Computed values

formula & space group & case & theory & result \\
\hline
rhombohedral GeTe & - & Re on the Ge site & HSE06 & d$_{min}$(Re–Te), q = -1 2.64 Å; displacement of Re from the lattice site in charge state -1 0.17 Å \\
ZnTe (zinc telluride) & - & Re on the Zn site & DD-RSH-CAM & d$_{min}$(Re–Te), q = -1 2.66 Å; displacement of Re from the lattice site in charge state -1 0.06 Å; d$_{min}$(Re–Zn), q = -2 2.51 Å; displacement of Re from the lattice site in charge state -2 0.39 Å \\
2H-MoTe$_2$ & P6$_3$/mmc & Re on the Mo site & DD-RSH-CAM & d$_{min}$(Re–Te), q = -1 2.61 Å; displacement of Re from the lattice site in charge state -1 0.30 Å \\